compound	symmetry	system	method	result
orthorhombic NbAuLi	Cmme	under 3 GPa pressure	DFT-r2SCAN	density of electronic states g(E) within roughly 0.2 eV on either side of the Fermi level 0.461 states/eV per atom
tetragonal MgPtPd2	P4/mmm	under biaxial strain of -2% in the (001) plane	LAK	density of electronic states g(E) within roughly 0.2 eV on either side of the Fermi level 0.928 states/eV per atom; average electron speed at the Fermi level 3.926 10⁵ m/s
tetragonal YPt2Li	I4/mmm	fixed YPt2Cu cell	DFT-r2SCAN	density of electronic states g(E) within roughly 0.2 eV on either side of the Fermi level 0.502 states/eV per atom; average electron speed at the Fermi level 5.508 10⁵ m/s; isotropically averaged Drude plasma energy 5.340 eV; in-plane Drude plasma frequency 5.627 eV; Drude plasma frequency for light polarized along c 4.713 eV; orientation-averaged ρλ product 10.97 10⁻¹⁶ Ω m²
tetragonal YNi2In4	I4/mmm	-	WC	density of electronic states g(E) within roughly 0.2 eV on either side of the Fermi level 0.645 states/eV per atom
NbWO4	Cmmm	-	OFR2	density of electronic states g(E) within roughly 0.2 eV on either side of the Fermi level 0.497 states/eV per atom
rhombohedral CaTaO3	R3c	-	MS-PBEl	density of electronic states g(E) within roughly 0.2 eV on either side of the Fermi level 0.296 states/eV per atom
orthorhombic Ti3InO	Cmmm	-	r2SCAN+D3(BJ)	density of electronic states g(E) within roughly 0.2 eV on either side of the Fermi level 0.661 states/eV per atom
cubic PtLiAgSb	F-43m	fixed PtPdAgSb cell	HISS+SOC	density of electronic states g(E) within roughly 0.2 eV on either side of the Fermi level 0.258 states/eV per atom; average electron speed at the Fermi level 9.308 10⁵ m/s
HfNbBN	R3m	on the lattice of HfNbCN	GAM	density of electronic states g(E) within roughly 0.2 eV on either side of the Fermi level 0.356 states/eV per atom; average electron speed at the Fermi level 5.701 10⁵ m/s
β-ZrSi	Cmcm	+2.4% [010] uniaxial strain	AM05	density of electronic states g(E) within roughly 0.2 eV on either side of the Fermi level 0.284 states/eV per atom; average electron speed at the Fermi level 5.188 10⁵ m/s; strain energy 9.621 meV atom⁻¹; uniaxial tensile stress (negative in compression) 7.255 GPa
rhombohedral In4NP2As	R3m	under 6 GPa pressure	v2-sregTM	density of electronic states g(E) within roughly 0.2 eV on either side of the Fermi level 0.070 states/eV per atom
tetragonal Hf2Ge	I4/mcm	-	HISS+SOC	density of electronic states g(E) within roughly 0.2 eV on either side of the Fermi level 0.319 states/eV per atom
β-MnB	-	under biaxial strain of +1% in the (100) plane	r2SCAN+rVV10	density of electronic states g(E) within roughly 0.2 eV on either side of the Fermi level 0.212 states/eV per atom; DOS spin polarization near E_F -20.81 %; largest local magnetic moment (spin contribution) 2.231 μ_B
tetragonal ZrTi2Ru3	P4/mmm	-	AM05	density of electronic states g(E) within roughly 0.2 eV on either side of the Fermi level 0.274 states/eV per atom
tetragonal Ti2IrB2	P4/mbm	-	DFT-PBEsol	density of electronic states g(E) within roughly 0.2 eV on either side of the Fermi level 0.439 states/eV per atom; Hill shear modulus 194.3 GPa; Young's modulus E in the Hill approximation 468.0 GPa; C11 579.8 GPa; C12 102.5 GPa; C13 156.5 GPa
cubic VPt	Pm-3m	-	DFT-PBEsol	density of electronic states g(E) within roughly 0.2 eV on either side of the Fermi level 1.663 states/eV per atom; average electron speed at the Fermi level 3.203 10⁵ m/s; DOS spin polarization near E_F 48.35 %; largest local magnetic moment (spin contribution) 1.592 μ_B; ΔE relative to Pmma 386.2 meV atom⁻¹
hexagonal CaZnSn	P63/mmc	-	HSEsol	density of electronic states g(E) within roughly 0.2 eV on either side of the Fermi level 0.095 states/eV per atom
tetragonal Ta3Nb4	I4/mmm	under biaxial strain of +0.75% in the (110) plane	mBEEF	density of electronic states g(E) within roughly 0.2 eV on either side of the Fermi level 1.507 states/eV per atom
hexagonal HfZrSnC	P-6m2	-	DFT-HSE06	density of electronic states g(E) within roughly 0.2 eV on either side of the Fermi level 0.293 states/eV per atom
LiO	P42/mmc	on the lattice of AgO	DFT-PBEsol	density of electronic states g(E) within roughly 0.2 eV on either side of the Fermi level 1.239 states/eV per atom; average electron speed at the Fermi level 2.276 10⁵ m/s; isotropically averaged Drude plasma energy 4.238 eV; in-plane Drude plasma frequency 3.016 eV; Drude plasma frequency for light polarized along c 5.974 eV; orientation-averaged ρλ product 9.062 10⁻¹⁶ Ω m²
orthorhombic WMoRhCu	Pmmm	fixed WMoRhPt cell	MS2	density of electronic states g(E) within roughly 0.2 eV on either side of the Fermi level 0.981 states/eV per atom; average electron speed at the Fermi level 3.469 10⁵ m/s
tetragonal SrLa2Hg3	P4/mmm	under +3% shear between [100] and [001]	r2SCAN+SOC	density of electronic states g(E) within roughly 0.2 eV on either side of the Fermi level 0.913 states/eV per atom; strain energy 1.928 meV atom⁻¹; τ_shear 0.693 GPa
tetragonal Sc3Cu2	I4/mmm	under 4 GPa pressure	DFT-HSE06	density of electronic states g(E) within roughly 0.2 eV on either side of the Fermi level 0.796 states/eV per atom
IrRhSn4	P4/mmm	-	DFT-r2SCAN	density of electronic states g(E) within roughly 0.2 eV on either side of the Fermi level 0.361 states/eV per atom; isotropically averaged Drude plasma energy 5.553 eV; in-plane Drude plasma frequency 5.718 eV; Drude plasma frequency for light polarized along c 5.208 eV; basal-plane ρλ 13.05 10⁻¹⁶ Ω m²